Calculated properties

rev-vdW-DF2 gives an adatom of H on free-standing monolayer WS2 (2H) under 2% biaxial tension (remark: not checked against measurements) a defect formation energy in the neutral charge state, with the chemical potential set by H₂ gas of 1.84 eV.